Q: What does HSE06 on r²SCAN geometries give for an O atom (bonded to 2 In and 1 Ga; 2.89 Å from the defect) at an O vacancy holding one H (charge -1; as H on metal; the missing O was bonded to 1 In and 2 Ga; nearest metals Ga at 1.8 Å, In at 2.1 Å, Ga at 2.1 Å, Ga at 3.4 Å and Ga at 3.6 Å) in amorphous In-Ga oxide (In:Ga = 1:5) (remark: such values missed their lab check; a learned potential made the glass; metals trap two of the electrons, and in HSE06 such forms are almost never as stable as charge +1)?
A: The C_Q (e²qQ/h) of ¹⁷O is 4.63 MHz.

Q: What does LAK on r²SCAN geometries give for an O atom (bonded to 4 In and 1 Zn at 2.11 to 2.47 Å) in amorphous indium zinc oxide with an atomic In:Zn ratio of 5:1 (defect-free, quenched sample 3) (remark: such values missed their lab check; a learned potential made the glass)?
A: The C_Q (e²qQ/h) of ¹⁷O is -2.50 MHz.

Q: What does LAK on r²SCAN geometries give for an O atom (bonded to 3 Ga; 2.80 Å from the defect) at interstitial H (charge -1; as H on metal; nearest metals Ga at 1.6 Å, Ga at 1.8 Å, Ga at 2.8 Å, Ga at 2.8 Å and Ga at 3.0 Å) in Ga2O3 with an amorphous structure (remark: such values missed their lab check; a learned potential made the glass; usually not the lowest form at this charge; includes a lasting rearrangement of the glass)?
A: The C_Q (e²qQ/h) of ¹⁷O is 4.57 MHz.

Task: estimate the DFT-r2SCAN result for an O atom (bonded to 4 In; 3.18 Å from the defect) at an O vacancy with one H 2.8 Å away (charge -1; as H on metal; the missing O was bonded to 3 In; the metals nearest to the vacant site are In at 1.6 Å, In at 1.8 Å, In at 2.3 Å, In at 3.2 Å and Ga at 3.6 Å) in amorphous In-Ga-Zn oxide (In:Ga:Zn = 3:1:1) (remark: such values missed their lab check; a learned potential made the glass; it may ionize in a larger cell; metals trap two of the electrons, and in HSE06 such forms are almost never as stable as charge +1).
Answer: C_Q (e²qQ/h) of ¹⁷O 1.68 MHz and asymmetry parameter η of the electric field gradient tensor 0.24

Q: What does DFT-r2SCAN give for an O atom (bonded to 1 Ga and 2 Zn; 2.75 Å from the defect) at an O vacancy holding two H (charge 0; as two H on metals; the missing O was bonded to 2 Ga and 1 Zn; nearest metals Ga at 2.0 Å, Zn at 2.0 Å, Ga at 2.3 Å, Ga at 3.2 Å and Ga at 3.2 Å) in amorphous gallium zinc oxide with an atomic Ga:Zn ratio of 2:1 (remark: such values missed their lab check; a learned potential made the glass)?
A: The C_Q (e²qQ/h) of ¹⁷O is 4.82 MHz and the asymmetry parameter η of the electric field gradient tensor is 0.83.

Task: estimate the r²SCAN with semicore states result for an O atom (bonded to 1 In and 2 Ga at 1.87 to 2.09 Å) in amorphous indium gallium oxide with an atomic In:Ga ratio of 3:1 (defect-free, quenched sample 6) (remark: such values missed their lab check; a learned potential made the glass).
Answer: C_Q (e²qQ/h) of ¹⁷O 5.56 MHz

Q: What does LAK on r²SCAN geometries give for an O atom (bonded to 4 Zn; 3.19 Å from the defect) at interstitial H (charge -1; as a hydroxyl; nearest metals Zn at 2.4 Å, Zn at 2.6 Å, Zn at 2.7 Å, Zn at 2.9 Å and Zn at 3.0 Å) in amorphous indium zinc oxide with an atomic In:Zn ratio of 1:5 (remark: such values missed their lab check; a learned potential made the glass; it may ionize in a larger cell; metals trap two of the electrons, and in HSE06 such forms are almost never as stable as charge +1)?
A: The C_Q (e²qQ/h) of ¹⁷O is 1.70 MHz.

Q: What does LAK on r²SCAN geometries give for an O atom (bonded to 3 Ga; 3.95 Å from the defect) at an O vacancy holding two H (charge +2; as one H on metal and a hydroxyl; the missing O was bonded to 2 In and 2 Ga; nearest metals Ga at 2.0 Å, In at 2.3 Å, Ga at 2.3 Å, In at 3.0 Å and In at 3.3 Å) in amorphous In-Ga oxide (In:Ga = 1:1) (remark: such values missed their lab check; a learned potential made the glass)?
A: The C_Q (e²qQ/h) of ¹⁷O is 5.22 MHz.